First-principles data

With HSE06 hybrid DFT, we obtain for BAlAs2 (Pmm2) (under biaxial strain of -3% in the (001) plane) a longest distance from As to its first shell of neighbours of 2.397 Å and a strain normal to the (001) plane of 2.265 %.

Calculations on AsF4 (P1) (at 6 GPa) with rVV10 yield a longest distance from As to its first shell of neighbours of 2.087 Å and a change in volume of -18.73 %.

With HSE06 hybrid DFT, we obtain for ordered MgAs0.5P3.5 (P1) (under biaxial strain of -1% in the (001) plane) a longest distance from As to its first shell of neighbours of 2.292 Å and a strain normal to the (001) plane of 0.576 %.

Calculations on AsSBr (P-1) (at 4 GPa) with rVV10 yield a longest distance from As to its first shell of neighbours of 2.874 Å and a change in volume of -10.97 %.